Computed values

1. In2SiGeO7 (space group Cm), -1.6% uniaxial strain along [001]: PBEsol volume 12.4 Å³ per atom
2. chromium silver copper oxide (Cr9Ag2CuO16) (space group P-4m2): PBE+U volume 11.4 Å³ per atom
3. MgSnSeTe (space group P4/mmm), uniaxial strain ε = +0.75% along [110]: PBE volume 27.4 Å³ per atom
4. yttrium aluminum nitride (YAlN2) (space group I4_1/amd), under 9 GPa pressure: PBE volume 11.5 Å³ per atom